First-principles data

At the DFT (r2SCAN) level, the LiYSiO4(1 2 -1) surface (P21/c) (terminated by O over O and 2 O, from the bulk band edges) shows an electron affinity χ of 1.65 eV.
At the hybrid DFT (HSE06) level, the C3H6N7NaO2(1 1 -2) surface (C2/c) (terminated by a half layer of Na2H6 over CH2NO2, from the bulk band edges) shows an electron affinity χ of 1.50 eV.
At the DFT (r2SCAN) level, the beta-La2WO6(1 0 0) surface (terminated by a half layer of La4O2 over 4 O, from the bulk band edges) shows an electron affinity χ of 2.02 eV.
According to r2SCAN with HSE06 band edges, the magnesium self-interstitial in high-pressure clinoenstatite (MgSiO3) (C2/c) (remark: further charges may be stable) has a charge-state transition level (2+/0) referenced to the VBM of 4.28 eV and a charge-state transition level (2+/0) under the CBM of 2.36 eV.